According to r2SCAN+U, Na2TiCl4 [Pbam] has an averaged Na self-IFC of 30 N/m, an averaged Ti self-IFC of 119 N/m and an averaged Cl self-IFC of 59 N/m.
According to r²SCAN, In₂ZnO₄ [Pnma, orthorhombic] has an averaged Zn self-IFC of 211 N/m, an averaged In self-IFC of 257 N/m and an averaged O self-IFC of 193 N/m.